According to PBEsol, a neutral cobalt monovacancy (VCo) (site 1 of 3) in Ti₂MoCo₉ in R3m (36-site supercell) has an average DOS within approximately ±0.4 eV of the Fermi level of 1.305 states/eV per atom. According to LDA, Sb substituting for Te in Rb2TeCl2Br4 in I4/m (1 in 4) (remark: doubtful: the moment doesn't fit the electron count, so bands are partly filled on this k-mesh) has a cell spin magnetic moment of 0.698 μ_B and a maximum spin magnetic moment on a single atom of 0.116 μ_B. At the HSE06 level, a (111) slab of CoPt₃ (approximately 11 Å thick) shows an average DOS within approximately ±0.2 eV of the Fermi level of 0.538 states/eV per atom, a spin polarisation of the electronic states near the Fermi level of -4.34 % and a maximum spin magnetic moment on a single atom of 2.515 μ_B. At the PET-OMat-S (machine-learned potential) level, a substitutional zinc impurity at the gold site (Zn_Au) (next to 5 Au, 4 Sc and 1 V) in ScVAu₄ in P4/mmm (1 in every 16 substituted) shows a ΔE_sub of 0.5 eV. According to PBEsol, a substitutional aluminum impurity at the magnesium site (AlMg) in CaMgGa₂ in P4/mmm (1 in every 8 substituted) has an average DOS within approximately ±0.4 eV of the Fermi level of 0.350 states/eV per atom. According to AM05, a substitutional copper impurity at the indium site (CuIn) (site 2 of 2) in InSb-IV in Cmcm (1 in every 12 substituted) has an average DOS within approximately ±0.4 eV of the Fermi level of 0.388 states/eV per atom. At the PBEsol level, Cu₂Ni₃Pd₂ in Cm shows an average DOS within approximately ±0.4 eV of the Fermi level of 1.301 states/eV per atom, a spin polarisation of the electronic states near the Fermi level of -44.84 %, a maximum spin magnetic moment on a single atom of 0.614 μ_B and an enthalpy of mixing ΔH_mix from the C2/m end members Cu₂Pd₅ and Cu₂Ni₅ of 22.78 meV atom⁻¹. According to rVV10, a neutral tantalum monovacancy (VTa) (site 3 of 3) in Ta₃WS₇Se in Cm (supercell size: 36 atoms, reference: pure elements) has an energy of formation of 5.1 eV.